Simulation summary

Within r²SCAN+rVV10, NiC6Bi2 [R-3m] is found to have a net magnetic moment μ of 0.00 Bohr magnetons per atom. In experiments on MnNiO3 (R-3), the saturation moment per atom is 0.152 μB (0 K). MnNiO3 [No. 182] was studied in DFT (r2SCAN), where its net magnetic moment μ equals 0.20 Bohr magnetons per atom. KGdTe2 [R-3m] was studied in r²SCAN+rVV10, where its net magnetic moment μ equals 0.00 Bohr magnetons per atom. Y3SbSe6 [No. 12] was studied in r²SCAN+rVV10, where its net magnetic moment μ equals 0.00 Bohr magnetons per atom. Pb2CdUO6 [P21/c] was studied in DFT (r2SCAN), where its net magnetic moment μ equals 0.00 Bohr magnetons per atom. Within r²SCAN+rVV10, SiAs [No. 164] is found to have a net magnetic moment μ of 0.00 Bohr magnetons per atom. Co3VTa2 [No. 194] was studied in DFT (r2SCAN) (remark: the magnetic order is undecided), where its net magnetic moment μ equals 0.21 Bohr magnetons per atom. Tm2O3 [Pmn21] was studied in DFT (r2SCAN) (remark: 4f moments left out), where its net magnetic moment μ equals 0.00 Bohr magnetons per atom. Within DFT (r2SCAN), Be2SrSb2 [No. 164] is found to have a net magnetic moment μ of 0.00 Bohr magnetons per atom. Co2LaKO5 [No. 123] was studied in r²SCAN+U, where its net magnetic moment μ equals 0.00 Bohr magnetons per atom. Within DFT (r2SCAN), VRbBr3 [No. 194] is found to have a net magnetic moment μ of 0.00 Bohr magnetons per atom. beta-PtZr was studied in DFT (r2SCAN), where its net magnetic moment μ equals 0.00 Bohr magnetons per atom. Within DFT-PBE, Mo6EuS8 [No. 148] is found to have a net magnetic moment μ of 0.43 Bohr magnetons per atom. ScCuBaSe3 [No. 63] was studied in DFT-PBE, where its net magnetic moment μ equals 0.00 Bohr magnetons per atom. GaNi2Mn3 [No. 47] was studied in DFT (r2SCAN), where its net magnetic moment μ equals 1.72 Bohr magnetons per atom. Within DFT (r2SCAN), Sr2CuRhO6 [I4/m] is found to have a net magnetic moment μ of 0.40 Bohr magnetons per atom.